Computed values

r2SCAN+rVV10 gives cesium zinc tin chloride (Cs2ZnSnCl6) (Fm-3m, no. 225) an electron density of states mass of 0.83 m_e, an effective density of conduction states at 300 K of 1.9e+19 per cm³, a distance to the next conduction band of 2.27 eV, a hole mass of 0.65 m_e, a hole density of states mass of 2.4 m_e and an effective density of valence states at 300 K of 9.3e+19 per cm³.
r2SCAN gives magnesium zinc molybdenum nitride (MgZn2MoN4) (I-42m, no. 121) a shear modulus of 65.0 GPa, a Young's modulus of 170 GPa, a Poisson ratio of 0.31, a density of 5.18 g/cm³, a hydrostatic bulk modulus of 150 GPa and a universal anisotropy index of 0.70.
r2SCAN+rVV10 gives cesium actinium zinc selenide (CsAcZnSe3) (Cmcm, no. 63) a computed band gap of 2.46 eV.
r2SCAN gives intermetallic TaWMo (Fmm2, no. 42) a formation energy of -0.08 eV/atom.